{"formula": "CuNi4Co", "sg": "#123", "case": "(101) facet, film 7.2 angstroms in thickness", "xc": "DFT-HSE06", "remark": "doubtful: the cells may be in different spin or electronic states, so their differences needn't come from the stated change", "electronic density of states near the Fermi level (within about 0.2 eV) [states/eV per atom]": 0.251, "DOS spin polarization near EF [%]": -8.46, "maximum site-projected spin moment [μ_B]": 2.177}